Calculated properties

Hf3Te [P1], P substituting for Te, 1 in 8 by PBEsol => substitution energy -1.63 eV
Ruddlesden-Popper Ba$_{2}$SnO$_{4}$, rubidium atom occupying a barium lattice site, sublattice concentration 1/10 by r²SCAN => substitution energy 4.69 eV